Simulation summary

| formula | space group | case | theory | remark | result |
|---|---|---|---|---|---|
| wurtzite GaN | P63mc | Cd on Ga's site next to Mg on Ga's site, charge -1, spin 1/2, about Cs symmetry, nucleus: N with 3 Ga at 1.90 to 1.93 Å and 1 Cd at 2.15 Å, 3.49 Å from the atom with the most spin, mean of 2 alike | DD-PBE0 on HSE06 geometries | - | a_iso(¹⁴N) 2.40 MHz; axial part b of the ¹⁴N hyperfine interaction (A∥ = a_iso + 2b) 3.43 MHz; e²Qq/h (¹⁴N) -0.58 MHz; net spin within the atom's Voronoi cell 0.064 electrons |
| c-boron nitride | - | silicon substituting for boron neighboring silicon substituting for boron (Si_B–Si_B), charge +1, spin 1/2, about C2v symmetry, nucleus: N with 3 B at 1.55 to 1.57 Å and 1 Si at 1.70 Å, 1.7 Å from the atom with the most spin, mean of 4 alike | DFT-HSE06 | - | a_iso(¹⁴N) 17.2 MHz; axial part b of the ¹⁴N hyperfine interaction (A∥ = a_iso + 2b) 1.77 MHz; e²Qq/h (¹⁴N) -0.68 MHz; asymmetry parameter η 0.13; net spin within the atom's Voronoi cell 0.039 electrons; s-projected spin magnetization within the atom's PAW sphere 0.005 electrons |
| sinoite (disilicon dinitride oxide) | - | fluorine substituting for oxygen neighboring a nitrogen antisite on the oxygen site (F_O–N_O), charge +1, spin 1/2, about Cs symmetry, nucleus: N with 3 Si at 1.68 to 1.74 Å, 2.64 Å from the atom with the most spin, mean of 2 alike | DD-PBE0 on HSE06 geometries | - | a_iso(¹⁴N) 8.89 MHz; axial part b of the ¹⁴N hyperfine interaction (A∥ = a_iso + 2b) 2.43 MHz; e²Qq/h (¹⁴N) -1.89 MHz; net spin within the atom's Voronoi cell 0.041 electrons |
| wurtzite AlN | P63mc | K on Al's site, charge +1, spin 3/2, about C3v symmetry, nucleus: N with 3 Al at 1.82 to 1.83 Å and 1 K at 2.39 Å, 3.78 Å from the atom with the most spin | DFT-HSE06 | a state with opposed spins is lower; the ground state is unsure | a_iso(¹⁴N) 0.50 MHz; axial part b of the ¹⁴N hyperfine interaction (A∥ = a_iso + 2b) 0.70 MHz; e²Qq/h (¹⁴N) -0.65 MHz; asymmetry parameter η 0.00; net spin within the atom's Voronoi cell 0.037 electrons; s-projected spin magnetization within the atom's PAW sphere 0.001 electrons |
| m-zirconium dioxide | - | chlorine substituting for oxygen neighboring nitrogen substituting for oxygen (Cl_O–N_O), charge +1, spin 1/2, on the O site with 3 Zr at a mean 2.09 Å and the O site with 3 Zr at a mean 2.09 Å, about C1 symmetry, nucleus: N with 3 Zr at 2.16 to 2.23 Å, part of the defect and with the most spin | DD-PBE0 on HSE06 geometries | this charge is never the stable one | a_iso(¹⁴N) 16.9 MHz; axial part b of the ¹⁴N hyperfine interaction (A∥ = a_iso + 2b) 36.3 MHz; e²Qq/h (¹⁴N) 6.18 MHz; net spin within the atom's Voronoi cell 0.851 electrons |
| beta-Si3N4 | P63/m | Hf on Si's site next to a vacancy of N, charge -2, spin 1/2, on the N site with 3 Si at a mean 1.74 Å, about Cs symmetry, nucleus: N with 3 Si at 1.72 to 1.74 Å, 3.6 Å from the atom with the most spin, mean of 2 alike | r²SCAN on HSE06 geometries | in a test radical the isotropic part was over 25% off the all-electron value | a_iso(¹⁴N) 7.65 MHz; axial part b of the ¹⁴N hyperfine interaction (A∥ = a_iso + 2b) 1.37 MHz |
| zircon-type hafnium silicate | - | boron substituting for silicon neighboring nitrogen substituting for oxygen (B_Si–N_O), charge +3, spin 1/2, about C1 symmetry, nucleus: N with 1 O at 1.17 Å, part of the defect and with the most spin | DD-PBE0 on HSE06 geometries | - | a_iso(¹⁴N) 21.7 MHz; axial part b of the ¹⁴N hyperfine interaction (A∥ = a_iso + 2b) 42.8 MHz; e²Qq/h (¹⁴N) 7.51 MHz; net spin within the atom's Voronoi cell 0.715 electrons |
| baddeleyite-type hafnia | - | nitrogen substituting for oxygen neighboring titanium substituting for hafnium (N_O–Ti_Hf), charge +2, spin 1/2, on the O site with 3 Hf at a mean 2.08 Å, about C1 symmetry, nucleus: N with 1 O at 1.37 Å, 1 Ti at 2.01 Å and 1 Hf at 2.34 Å, part of the defect and with the most spin | DD-PBE0 on HSE06 geometries | - | a_iso(¹⁴N) 32.4 MHz; axial part b of the ¹⁴N hyperfine interaction (A∥ = a_iso + 2b) 40.3 MHz; e²Qq/h (¹⁴N) -5.78 MHz; net spin within the atom's Voronoi cell 0.785 electrons |
| alpha-aluminum oxide | - | chlorine substituting for oxygen neighboring nitrogen substituting for oxygen (Cl_O–N_O), charge +1, spin 1/2, about C1 symmetry, nucleus: N with 4 Al at 1.91 to 2.02 Å, part of the defect and with the most spin | DFT-HSE06 | - | a_iso(¹⁴N) 22.4 MHz; axial part b of the ¹⁴N hyperfine interaction (A∥ = a_iso + 2b) 38.7 MHz; e²Qq/h (¹⁴N) 5.75 MHz; asymmetry parameter η 0.06; net spin within the atom's Voronoi cell 0.814 electrons; s-projected spin magnetization within the atom's PAW sphere 0.019 electrons |